When InGa2N2As (space group P3m1, No. 156) (at 6 GPa) is calculated with GGA-PBE, the average DOS within approximately ±0.2 eV of the Fermi level is 0.172 states/eV per atom. We ran GGA-PBEsol on OsPbAs2 (space group R3m, No. 160) (at 4 GPa) and found that its average DOS within approximately ±0.2 eV of the Fermi level is 0.686 states/eV per atom and its Fermi-surface average of vF is 4.490 10⁵ m/s. We ran GGA-PBE on AlNiLa2O6 (space group P4/mmm, No. 123) (remark: doubtful) and found that its average DOS within approximately ±0.2 eV of the Fermi level is 0.098 states/eV per atom, its near-EF spin polarization is 2.40 % and its largest on-site spin moment is 0.228 μB. We ran rSCAN on Sn4Cd4CuAu (space group C2, No. 5) and found that its average DOS within approximately ±0.2 eV of the Fermi level is 0.433 states/eV per atom. We ran rev-vdW-DF2 on Sn4SiC3 (space group P3m1, No. 156) and found that its average DOS within approximately ±0.2 eV of the Fermi level is 0.318 states/eV per atom. We ran GGA-PBE on SnGe (space group Imm2, No. 44) (+1% biaxial strain in the (001) plane, other dimensions held) and found that its average DOS within approximately ±0.2 eV of the Fermi level is 0.065 states/eV per atom, its energy relative to the unstrained structure is 1.662 meV atom⁻¹ and its average in-plane stress (tensile positive) is 1.008 GPa. When κ-carbide AlCo3C is calculated with DFT-LDA (remark: doubtful: the average over energy may be far from the value at the Fermi level itself, and can even change the other way), the average DOS within approximately ±0.2 eV of the Fermi level is 0.525 states/eV per atom. When NiAg2In (space group P3m1) (at 2 GPa) is calculated with GGA-PBE, the average DOS within approximately ±0.2 eV of the Fermi level is 0.520 states/eV per atom and the Fermi-surface average of vF is 5.571 10⁵ m/s. We ran GGA-PBEsol on Cu4SrAs2 (space group R-3m, No. 166) and found that its average DOS within approximately ±0.2 eV of the Fermi level is 0.241 states/eV per atom. When PtNi3SiGe3 (space group Pm) is calculated with MS2, the average DOS within approximately ±0.2 eV of the Fermi level is 0.300 states/eV per atom. When La2RuCuSb4 (space group P-4m2) (+1% biaxial strain in the (100) plane, other dimensions held) is calculated with GGA-PBE, the average DOS within approximately ±0.2 eV of the Fermi level is 0.734 states/eV per atom, the near-EF spin polarization is 1.11 %, the largest on-site spin moment is 0.247 μB, the energy relative to the unstrained structure is 2.104 meV atom⁻¹ and the average in-plane stress (tensile positive) is 1.384 GPa. When NiPdRuSi6 (space group I4mm, No. 107) is calculated with TPSS, the average DOS within approximately ±0.2 eV of the Fermi level is 0.295 states/eV per atom.